Computed values

| Crystal | Space group | Method | Result |
|---|---|---|---|
| lithium zinc silicide (Li2ZnSi) | P63/mmc | r²SCAN+rVV10 | lowest plasma energy ħω_p over all polarisations 1.77 eV; α_sol (flat surface) 62 %; plasmonic FOM (−Re ε/Im ε) at 555 nm 0.00; spectral reflectance at 555 nm 40 %; T_vis (daylight, 10 nm thick film) 35 %; reflectivity difference ΔR between polarisations at λ = 555 nm 8 points |
| TiCu4Ag intermetallic | F-43m | r²SCAN | mean atomic volume 13.2 Å3/atom |